First-principles data

Q: What does rev-vdW-DF2//r2SCAN+rVV10 give for trimethyl(pyrrolidino)silane adsorbed on Si(100)-(2×1), with one Cl on each dimer atom (non-dissociative adsorption, θ = 0.85 nm⁻²) (remark: not checked against measurements)?
A: The adsorption energy, negative when adsorption is favourable is -0.51 eV.

Q: What does r2SCAN+rVV10 give for PO(OMe)3 adsorbed on hydroxylated α-Al2O3(0001), with 15.3 bridging OH per nm² (non-dissociative adsorption, θ = 0.73 nm⁻²) (remark: not checked against measurements)?
A: The adsorption energy, negative when adsorption is favourable is -0.84 eV.